Crystal & Method & Differential O adsorption energy at the final coverage [eV] & Average O adsorption energy [eV] \\
\hline
O/Rh(111) at -2% strain after exposure to 100 L of O$_{2}$ at 300 K & the mean of r2SCAN and BEEF-vdW & -1.26 & -1.66 \\